Computed values

| Crystal | System | Method | Remark | Result |
|---|---|---|---|---|
| unsupported (100) nanosheet comprising 6 cationic layers of orthorhombic Pca21-ZrO2 | polar axis c, at +1.5% biaxial strain, bare | one-shot HSE06 on r2SCAN+rVV10 orbitals and geometries | this method missed its lab check; it may have no barrier to the lower form; only metastable; the k-mesh can miss a band edge | ionisation energy from the bulk band edge (mean of both faces) 8.43 eV |
| freestanding Hf0.5Zr0.5O2 membrane with (001) faces and 2 cation layers, derived from the tetragonal P42/nmc polymorph | indexed on a 3.6 × 3.6 × 5.2 Å cell, Hf and Zr in alternate planes, with 2 H2O taken up on each face per 26 Å² cell | HSE06 on r2SCAN+rVV10 geometries | not checked against measurements; the film left that phase as it relaxed, and what it became depends on the search; sensitive to the arrangement of H; the k-mesh can miss a band edge | average ionization potential of the two surfaces 6.46 eV; E_vac − E_CBM averaged over both faces 0.77 eV; calculated energy gap (counting any surface states) 5.69 eV |
| a free-standing (111) film of 5 cation layers cut from non-polar orthorhombic (Pbcn) HfO2 | indexed on a 4.9 × 5.7 × 5.2 Å cell, at -3% biaxial strain, bare | r2SCAN+rVV10 | not checked against measurements; the film left that phase as it relaxed, and what it became depends on the search; the k-mesh can miss a band edge | average ionization potential of the two surfaces 7.38 eV; E_vac − E_CBM averaged over both faces 2.44 eV; calculated energy gap (counting any surface states) 4.93 eV |